DFT results

[DFT-r2SCAN] PaHoO4 (R-3m, rhombohedral) (remark: 4f moments left out): magnetic moment per atom = 0.00 μ_B/atom
[DFT-r2SCAN] Pd4Mg (P213, cubic): magnetic moment per atom = 0.00 μ_B/atom
[DFT-HSE06] dolomite-type BaSnB2O6: magnetic moment per atom = 0.00 μ_B/atom
[DFT-r2SCAN] DySrCsSe3 (P21/c, monoclinic) (remark: 4f moments left out): magnetic moment per atom = 0.00 μ_B/atom
[DFT-r2SCAN] Gd2GeO5 (P21/c) (remark: the magnetic order is undecided): magnetic moment per atom = 0.00 μ_B/atom
[DFT-r2SCAN] Zr2CrMgN4 (I-4m2, tetragonal): magnetic moment per atom = 0.35 μ_B/atom
[r2SCAN+rVV10] SnAu2HgTe4 (I-42m, tetragonal): magnetic moment per atom = 0.00 μ_B/atom
[DFT-r2SCAN] Pd5Fe (Cmmm, orthorhombic): magnetic moment per atom = 0.88 μ_B/atom
[r2SCAN+rVV10] SnGeSe2 (Pmc21): magnetic moment per atom = 0.00 μ_B/atom
[HSEsol] Sn6Mg2Li2Na2B9N9Se16 (P-6m2, hexagonal): magnetic moment per atom = 0.00 μ_B/atom
[r2SCAN+rVV10] Sn2TeSe (Pmc21, orthorhombic): magnetic moment per atom = 0.00 μ_B/atom
[r2SCAN+rVV10] germanium(II) sulfide (GeS) (P3m1, trigonal): magnetic moment per atom = 0.00 μ_B/atom